| Formula | System | Theory | Remark | Bader charge of Hf (ground state) [e] | Bader charge of Hf (with the core hole, counting its charge) [e] |
|---|---|---|---|---|---|
| (001)-oriented monoclinic HfO2 after surface hydroxylation (7.6 × 10¹⁴ OH/cm² in bridging sites) | surface Hf atom (bonded to 6 O, and to F of the adsorbate; 1.1 Å below the adsorbate-free surface's top heavy atom) beside reacted ClF3 (split into ClF2 (on Hf and O) and F (on Hf)), θ = 0.95 nm⁻² | r2SCAN on r2SCAN+rVV10 geometries | other products may be lower | 2.68 | 2.83 |